First-principles data

DFT-LDA run on calcium tin lead sulfide (CaSn₂Pb₂S₅) in Imm2 (remark: doubtful: it includes the strain energy of another functional's geometry) finished: formation energy = -0.9 eV per atom
MACE-MPA-0 (machine-learned potential) run on Mg5S3Te2 in I-4m2 finished: formation energy = -1.2 eV per atom